* rubidium copper indium bromide Rb2CuInBr6 in I4/m: r2SCAN+rVV10 volume per atom 29.7 A^3/atom
* copper nickel oxide CuNi2O3 in C2/c: r2SCAN+U volume per atom 9.3 A^3/atom
* HgB3O5 in P-1: r2SCAN+rVV10 volume per atom 11.5 A^3/atom
* lithium gold chloride LiAuCl2 in I222: HSE06 volume per atom 25.5 A^3/atom
* K7Si3C32F21 in P1: r2SCAN+rVV10 volume per atom 13.3 A^3/atom
* NaAgF3 in C2/c: r2SCAN volume per atom 14.0 A^3/atom
* potassium gallium fluoride K3GaF4 in R3m: r2SCAN+rVV10 volume per atom 18.4 A^3/atom
* YCuAsH in P3m1: PBE volume per atom 14.9 A^3/atom
* NaMgScF6 in R3: r2SCAN+U volume per atom 13.2 A^3/atom
* K2PdF4 (potassium tetrafluoropalladate(II)) in P4/mmm: r2SCAN volume per atom 18.2 A^3/atom
* Hf4Pt5Sn6 in I-4: PBE volume per atom 22.0 A^3/atom
* nickel manganese oxide NiMnO2 in Fd-3m: r2SCAN volume per atom 9.8 A^3/atom
* potassium sodium tungsten oxide K2Na2WO5 in C2/m: r2SCAN+rVV10 volume per atom 15.8 A^3/atom
* cesium tin iodide CsSn2I5 in P4/mmm: r2SCAN+rVV10 volume per atom 42.7 A^3/atom
* rubidium silver tantalum oxide RbAgTa2O6 in Fm-3m: r2SCAN volume per atom 12.8 A^3/atom
* Cu7Sb2S9 in C2: PBE volume per atom 19.7 A^3/atom